Ba₃Br₅Cl (Amm2)
functional: PBEsol
remark: doubtful
m_h* (harmonic average over directions): 0.970 m₀

AuSr₂ (Pnnm)
functional: HSE06
θ_D from elastic constants: 140.4 K

CuAuK₂Se₂ (C2/m)
functional: r²SCAN
mean atomic volume: 31.2 Å3/atom

MgZn2Se3 (P3m1)
functional: PBEsol
m_e*: 0.11 m₀